DFT results

| Formula | Space group | Theory | Formation energy from the elements [eV per atom] |
|---|---|---|---|
| Ti6CO2 | P-31m, trigonal | DFT-r2SCAN | -1.6 |
| Sc2GeTe4 | C2/m | DFT-HSE06 | -1.0 |